Computed values

At the MACE-MPA-0 (machine-learned potential) level, the (1 0 1) RuNiSi₄ surface [No. 123] (thickness t = 6.4 Å) shows an E_surf of 1.12 J m-2.
At the PBE level, the (0 0 1) CrB-type SrSi surface [No. 63] (thickness t = 6.1 Å) shows an E_surf of 0.71 J m-2.